Calculated properties

bare Ru(0001), reacted SiH4 (split into SiH (on Ru) and 3 × H (on Ru)), coverage 0.99 per nm² by r2SCAN on r2SCAN+rVV10 geometries (remark: other products may be lower) → work function of the adsorbate-covered surface 4.86 eV